Simulation summary

crystal	symmetry	system	method	mean initial-state EB(Sn 3d5/2) [eV]	site-to-site spread (max − min) of Sn 3d5/2 binding energies in the initial-state approximation [eV]
ScCo2Sn	P4/mmm, No. 123	element: Sn	r2SCAN, initial state alone	484.45	0.09